Simulation summary

compound; space group; case; theory; frequency of the lowest Γ-point optical mode (negative values denote imaginary frequencies) [cm^-1]
Sr2CdBi2; Cmc21; -; PET-MAD-S 1.6 (machine-learned potential); 41.18
FeAsTe; P21/c; -2% uniaxial strain along [010]; HISS; 111.7